Simulation summary

InP in F-43m, under a constant hydrostatic pressure of 8 GPa, in tension along [100], other stresses relaxed, stress and strain counted from the hydrostatic state | r²SCAN | In-P bond length (most elongated bond of this type) under a tensile strain of 0% 2.478 angstrom | In-P bond length (most elongated bond of this type) under a tensile strain of 1% 2.479 angstrom | In-P bond length (most elongated bond of this type) under a tensile strain of 2.5% 2.482 angstrom | In-P bond length (most elongated bond of this type) under a tensile strain of 5% 2.488 angstrom | In-P bond length (most elongated bond of this type) under a tensile strain of 7.5% 2.495 angstrom | In-P bond length (most elongated bond of this type) under a tensile strain of 10% 2.504 angstrom